DFT results

GGA-PBEsol predicts that elemental bismuth [Pnma] (at 4 GPa) has a maximum distance from Bi to its first-shell neighbors of 3.211 angstrom and a relative volume variation of -8.489 %. GGA-PBEsol gives TaNi intermetallic [Pnma] a lowest Γ-point phonon frequency excluding acoustic modes (imaginary reported as negative) of 74.02 1/cm. LDA predicts that vanadium carbide (V3C2) [Cmcm] (remark: doubtful: it includes the strain energy of another functional's geometry) has an E_f of -0.62 eV atom⁻¹. PET-OMat-S (machine-learned potential) predicts that V2Pb intermetallic [I4/mmm] has a G_Hill of 59.30 GPa, a polycrystalline Young's modulus (Hill) of 151.2 GPa, an elastic constant C11 of 195.0 GPa, an elastic constant C12 of 97.10 GPa, an elastic constant C13 of 68.00 GPa and an elastic constant C33 of 162.2 GPa. r²SCAN predicts that Sc2Se3 [Pnma] has a conduction-band effective mass of 0.55 mₑ. rVV10 gives C10F8 [P21/c] (+0.8% uniaxial strain along [010]) a maximum distance from C to its first-shell neighbors of 1.446 angstrom and a mean transverse strain ε_trans of -0.335 %. PBEsol+DMFT predicts that α-nickel(II) molybdate has a theoretical band-gap energy of 3.12 eV. In experiments on it, the optical gap is 2.81 eV (powder, UV-Vis diffuse reflectance). r2SCAN-L gives CoNi2Pd2Cu3 intermetallic [P4mm] a theoretical band-gap energy of 0.00 eV. GGA-PBEsol gives Cu3AsTe4 [Pmn21] (+0.75% biaxial strain in the (001) plane) a cell volume per atom of 26.1 Å3/atom. PET-OMAD-S (machine-learned potential) gives scandium aluminum nitride (Sc4Al3N7) [R3m] a cell volume per atom of 9.9 Å3/atom. GGA-PBEsol predicts that NaSeO4 [P-1] (on the lattice of NaSO4) has a 50th-percentile optical transition energy of 8.824 eV. GGA-PBEsol predicts that AlB2-type uranium disilicide (+3% biaxial strain in the (10-10) plane, other dimensions held) has an average nearest-neighbor distance of 2.555 angstrom, a d_min(U–first shell) of 3.004 angstrom and a maximum distance from U to its first-shell neighbors of 3.056 angstrom. rev-vdW-DF2 gives MoTe2 [P-6m2] (at 2 GPa) a conduction-band effective mass of 0.47 mₑ. r²SCAN gives yttrium zirconium oxide (YZr4O10) [I4/m] (+3% shear strain between [110] and [001]) an average DOS within approximately ±0.4 eV of the Fermi level of 0.516 states/eV per atom, a strain energy E_s of 2.158 meV/atom and a shear stress of 2.017 GPa. LDA gives copper selenide (Cu3Se2) [R32] (at 16 GPa) an average DOS within approximately ±0.2 eV of the Fermi level of 0.756 states/eV per atom. r²SCAN gives FeCo3Ni4 [Immm] a magnetization M of 1.38 μB per atom.